{"formula": "(110)-oriented AgYBaSe3 surface", "sg": "Cmcm", "case": "12.1 Å thick layer", "xc": "HSE06 hybrid DFT", "IP [eV]": 5.22}
{"formula": "(100)-oriented Rh6IrFe2 surface", "sg": "C2/m", "case": "12.4 Å thick layer", "xc": "HSE06 hybrid DFT", "magnetic moment per atom [μB/atom]": 1.11}
{"formula": "Zr2TiC2", "sg": "C2/m", "case": "neutral Ti vacancy, 30-atom cell, from the pure elements", "xc": "SevenNet-l3i5 (machine-learned potential)", "defect formation enthalpy ΔH_f [eV]": 3.76}
{"formula": "Ni4PdSc", "sg": "F-43m", "case": "neutral antisite Ni on the Pd sublattice (Ni_{Pd}), 24 atoms per supercell, pure elements as reference", "xc": "DFT-LDA", "remark": "doubtful: it includes the strain energy of another functional's geometry", "defect formation enthalpy ΔH_f [eV]": 0.97}